DFT results

According to r2SCAN+U, CeYb4O5 in #87 (remark: the magnetic order is undecided) has a maximum local magnetic moment of 0.93 μ_B, a saturation magnetisation μ_0M_s of 0.00 T, a magnitude of the spin polarization at the Fermi level of 0.0 % and an energetic preference for ferromagnetism over the lowest-lying alternative ordering of -3 meV per magnetic atom.